Calculated properties

Formula & Space group & Case & Method & Shear modulus of elasticity [GPa] & Young's modulus [GPa] \\
\hline
ZrBe2C2 & P-3m1 & - & r2SCAN meta-GGA & 201 & 460 \\
ZnNi4O8 & Imm2 & - & r2SCAN+U & 63 & 167 \\
NaAgZn4Sc2O8 & P63/mmc & - & r2SCAN meta-GGA & 46 & 123 \\
orthorhombic Ca1 Mg1 Si2 Y1 & Pnma & - & r2SCAN meta-GGA & 53 & 125 \\
orthorhombic B6 Mo1 Re2 & Cmcm & - & r2SCAN meta-GGA & 274 & 647 \\
orthorhombic Br3 Sb1 & Pnma & - & r2SCAN+rVV10 & 6 & 15 \\
tetragonal Ge1 Si5 & I-4m2 & - & r2SCAN+rVV10 & 67 & 162 \\
cubic Li1 N6 Ta1 Zr3 & Ia-3 & - & r2SCAN meta-GGA & 117 & 298 \\
rhombohedral Cr3 Cu6 Mo4 O24 Rh1 & R-3 & - & r2SCAN meta-GGA & 114 & 291 \\
orthorhombic Be3 Se2 Te1 & Cmc21 & - & r2SCAN+rVV10 & 51 & 124 \\
triclinic Bi8 F6 Ti1 & P1 & - & r2SCAN meta-GGA & 5 & 13 \\
MgGa2Te4 & Pc & - & r2SCAN+rVV10 & 17 & 43 \\
Na4Zn3V3O12Cl & P-43n & - & r2SCAN meta-GGA & 14 & 37 \\
BiCdO3 & R3 & - & r2SCAN meta-GGA & 38 & 104 \\
cubic Ba1 K3 O12 Ta4 & Im-3m & - & r2SCAN meta-GGA & 129 & 320 \\
trigonal Bi1 Lu5 O21 Pt1 Sn5 & P-3m1 & - & r2SCAN meta-GGA & 102 & 260 \\
monoclinic Au2 O8 Pd5 & P21/c & - & DFT (PBEsol) & 33 & 90 \\
tetragonal Co1 Zn3 & I4/mmm & - & r2SCAN meta-GGA & 57.4 & 150 \\
hexagonal Hg4 Na1 Pd3 Tl1 & P6/mmm & - & r2SCAN meta-GGA & 19 & 51 \\
monoclinic Bi1 Sc1 Te3 & C2/c & - & r2SCAN+D4 & 18 & 44 \\
YTc2 & Pnnm & no spin & r2SCAN meta-GGA & 24 & 68.4 \\
V4CrC4 & I4/m & - & r2SCAN meta-GGA & 170 & 407 \\
hexagonal B4 Ir1 W1 & P-6m2 & - & r2SCAN meta-GGA & 192 & 479 \\
orthorhombic Mo1 O12 W5 & P212121 & - & r2SCAN+U & 135 & 340 \\